Computed values

Experimentally, SrMnO3 (P63/mmc) has a = 5.443, c = 9.07 Å (4H). Calculations on 4H-SrMnO₃ (P6₃/mmc) with PBE (remark: not the ground state) yield a lattice parameter a of 5.505 Å, a lattice parameter c of 9.187 Å, a D_calc of 5.250 g cm⁻³, an average distance from each atom to its closest neighbor of 2.076 Å and a Sr–neighbour distance averaged over the 12 closest atoms of 2.794 Å.
With PBEsol, we obtain for MgHf₂O₅ (Cmcm) a lattice parameter a of 3.935 Å, a b-axis lattice constant of 10.26 Å, a lattice parameter c of 10.36 Å, a D_calc of 7.329 g cm⁻³, an average distance from each atom to its closest neighbor of 2.008 Å and a minimum nearest-neighbour distance of 1.966 Å.
With PBEsol, we obtain for a P substitutional on C (P_C) (next to 6 Ta) in HfTa₄C₅ (C2/m) (1 in 15) a lattice parameter a of 10.58 Å, a b-axis lattice constant of 3.192 Å, a lattice parameter c of 7.818 Å, an avg. dopant–NN distance (6 neighbors) of 2.421 Å and a volume change per atom of 2.951 %.
Calculations on ordered GeS₀.₅Se₀.₂₅Te₀.₂₅ (Cm) with rev-vdW-DF2 yield a lattice parameter a of 8.911 Å, a b-axis lattice constant of 7.746 Å, a lattice parameter c of 11.75 Å, a D_calc of 4.941 g cm⁻³, an average distance from each atom to its closest neighbor of 2.523 Å and a β (conventional cell) of 111.6 degrees.